Crystal  Space group  Method  Result
LiRuSn4  I4/mcm  r²SCAN  magnetic moment 0.00 μB per atom
Rb2CuHCl6  I4/mmm  HSE06  computed direct gap Eg^dir 1.81 eV
CaZn2O3  Pmn21  HSE06  heat of formation -1.98 eV per atom
Na2Nb4O11  P1  r²SCAN  heat of formation -2.79 eV per atom
NbOCl2  C2  HSE06  computed energy gap 1.85 eV
KSbBr4  P2/c  r2SCAN+rVV10  crystallographic density Dx 3.90 g/cc; energy above the convex hull of competing phases 25 meV per atom; cohesive energy 2.71 eV per atom
lithium dimolybdate (Li2Mo2O7)  C2/m  r2SCAN, of the electrons alone, at long wavelengths  refractive index (RI) 1.886; optical birefringence 0.278
SrMnGe  P4/nmm  r2SCAN+rVV10  heat of formation -0.58 eV per atom
PdPtTe2  R3m  r2SCAN+rVV10  heat of formation -0.32 eV per atom
BaRh2P2  I4/mmm  PBEsol  resistivity of a square wire of width 8 nm at 300 K 41.8 uOhm cm
MgHgCr2O8  C2/m  r2SCAN+rVV10  heat of formation -1.83 eV per atom
AlMoO4  C2/m  r2SCAN+D4  static dielectric constant 31.6
In2Sb(PO4)3  P63  r²SCAN  crystallographic density Dx 4.34 g/cc; energy above the convex hull of competing phases 1 meV per atom; cohesive energy 5.04 eV per atom
SrAlSiH  P3m1  r²SCAN  heat of formation -0.53 eV per atom
Hg2TaOF4  P-1  r2SCAN+rVV10 with independent particles and HSE06's gap  IPA optical dielectric constant 5.36; spread of the absorption onset energy E_onset between polarisations 1.30 eV; maximum theoretical power conversion efficiency (PCE) of a solar absorber layer 500 nm thick 10.5 %; abs. coeff. (589 nm) 0.00 per μm
NbAs2S2  P-3m1  r2SCAN+D3  magnetic moment 0.00 μB per atom
SnGeP2Se6  P1  r2SCAN+rVV10  crystallographic density Dx 4.66 g/cc; energy above the convex hull of competing phases 36 meV per atom; cohesive energy 3.31 eV per atom
PdHg2  P4/mmm  r²SCAN  mean atomic volume 22.3 Å^3/atom
Ta2V3Ga  P63/mmc  r²SCAN  heat of formation -0.20 eV per atom
Sr2PtSiC6  P-6m2  PBEsol  heat of formation -0.39 eV per atom
LiY2AgS4  P2/m  r²SCAN  mean atomic volume 21.1 Å^3/atom
ThTiO4  I41/amd  r²SCAN  magnetic moment 0.00 μB per atom
Zr2V12P7  P-6  PBEsol  magnetic moment 0.00 μB per atom
CdGaSbSe  R3m  r2SCAN+rVV10  magnetic moment 0.00 μB per atom